low quartz (silica), N–H complex (N(O)–H(i)), charge +1, spin 1/2, about C1 symmetry, nucleus: O with 2 Si at 1.59 to 1.63 Å, 2.64 Å from the atom with the most spin by HSE06 → ¹⁷O HFC principal value Aii (lowest in magnitude) -2.81 MHz, oxygen-17 hyperfine interaction tensor eigenvalue with the middle absolute value -2.90 MHz, principal component of A(¹⁷O) with the largest absolute value -22.0 MHz, core-polarisation term of the isotropic ¹⁷O HFCC 5.01 MHz
alpha-alumina in R-3c, #167, interstitial C atom (C(i)), charge +1, spin 1/2, about C1 symmetry, nucleus: O with 1 C at 1.45 Å and 3 Al at 1.94 to 2.08 Å, 1.45 Å from the atom with the most spin by HSE06 (remark: this charge is never the stable one) → ¹⁷O HFC principal value Aii (lowest in magnitude) -0.94 MHz, oxygen-17 hyperfine interaction tensor eigenvalue with the middle absolute value 1.12 MHz, principal component of A(¹⁷O) with the largest absolute value -26.8 MHz, core-polarisation term of the isotropic ¹⁷O HFCC 4.79 MHz